Simulation summary

formula	case	theory	remark	log10(sr) at 300 °C, with sr the reactive sticking coefficient without blocking by the layer
the reaction Si2H6* → SiH3SiH2* + H* on Ru(0001) precovered with 1.9 acac per nm²	1.59 nm² cell, acac: acetylacetonate	harmonic transition-state theory on optB88-vdW//rev-vdW-DF2	the same calculation in rev-vdW-DF2 missed its lab check on clean surfaces' barriers	0.0
the reaction MoO2Cl2* → MoOCl2* + O* on Mo(110) precovered with 6.2 O per nm²	1.12 nm² cell	harmonic transition-state theory on RPBE//rev-vdW-DF2	the layer rearranges into a higher form than its reference, and a lower one may exist	0.0